Simulation summary

When LaMg6Zn2 (space group P4/mmm) is calculated with r2SCAN meta-GGA, the calculated VBM–CBM gap is 0.00 eV.

When Ti5N4 (space group #87) is calculated with HSE06 hybrid DFT, the calculated VBM–CBM gap is 0.00 eV.